DFT results

* triclinic K2MgWO2(PO4)2 (P1): r2SCAN density 3.73 g/cm³, energy above competing phases -17 meV/atom, cohesive energy 5.48 eV/atom
* orthorhombic MgZnSnO4 (Imma): r2SCAN density 5.64 g/cm³, energy above competing phases -10 meV/atom, cohesive energy 4.65 eV/atom
* GeSb4Se7 (P-3m1): r2SCAN+D4 density 5.81 g/cm³, energy above competing phases 28 meV/atom
* rhombohedral Y2Ni3Rh (R-3m): r2SCAN density 8.05 g/cm³, energy above competing phases 36 meV/atom, cohesive energy 5.09 eV/atom, states at Fermi level 0.98 per eV per atom
* cubic Sc3Ni6Zn2 (Im-3m): r2SCAN+rVV10 density 6.67 g/cm³, energy above competing phases -10 meV/atom, cohesive energy 4.59 eV/atom, states at Fermi level 0.47 per eV per atom
* tetragonal VRh4Pt4 (I4/mmm): r2SCAN density 16.08 g/cm³, energy above competing phases -38 meV/atom, cohesive energy 5.77 eV/atom, states at Fermi level 0.76 per eV per atom
* rhombohedral Ba4PtTi3O12 (R-3m): PBEsol density 6.75 g/cm³, energy above competing phases 5 meV/atom
* Bi7MoSb24S48 (Cm): r2SCAN+rVV10 density 5.03 g/cm³, energy above competing phases 48 meV/atom, cohesive energy 3.31 eV/atom
* orthorhombic TaV3C (Pnma): PBEsol density 9.65 g/cm³, energy above competing phases 32 meV/atom, states at Fermi level 0.54 per eV per atom
* Pb6GeO8 (P63mc): r2SCAN density 7.59 g/cm³, energy above competing phases 3 meV/atom, cohesive energy 4.28 eV/atom
* tetragonal AgHg2BSe4 (I-4): r2SCAN density 7.19 g/cm³, energy above competing phases 44 meV/atom, cohesive energy 2.68 eV/atom
* monoclinic PbZrO4 (P2/c): r2SCAN+rVV10 density 7.70 g/cm³, energy above competing phases 39 meV/atom, cohesive energy 5.76 eV/atom